According to PET-MAD-S 1.6 (machine-learned potential), Rb2PdF5 (P4/mmm) (at 5 GPa) has a volume per atom of 16.4 Å^3/atom.

According to r2SCAN, MgAl2SeS2Te (P1) has a volume per atom of 25.6 Å^3/atom.

At the SOGGA level, Ta3W2Ni (P4/mmm) shows a volume per atom of 15.7 Å^3/atom.

At the PET-OMat-S+D3(BJ) (machine-learned potential) level, HfZrTiS6 (P3m1) (-1.5% uniaxial strain along [11-20]) shows a volume per atom of 20.4 Å^3/atom.